Simulation summary

Task: estimate the r2SCAN result for monoclinic F3O3TeTl3 in Cm, #8.
Answer: magnetic moment per atom 0.00 μB per atom

Q: What does r2SCAN give for trigonal Ba3BiCuO18Sr2Ti5 in P3m1, #156?
A: The magnetic moment per atom is 0.00 μB per atom.

Q: What does r2SCAN+U+rVV10 give for rhombohedral AsGeNi2O7Rb in R-3, #148?
A: The magnetic moment per atom is 0.00 μB per atom.

Task: estimate the HSEsol result for Mg5Cd3InSe9 in P1.
Answer: magnetic moment per atom 0.00 μB per atom